Formula & Symmetry & Functional & Field gradient Vzz (Co) [×10²¹ V/m²] & Field gradient's asymmetry (Co) & Quadrupole coupling size (Co) [MHz] & Highest NQR line (Co) [MHz] \\
\hline
C24H28Co2 & P-1 & r²SCAN+rVV10 & -12.3 & 0.77 & 125 & 25.1 \\
Fe$_5$Co$_2$ & P$\bar{1}$, #2 & r2SCAN & -1.92 & 0.95 & 19.5 & 3.77 \\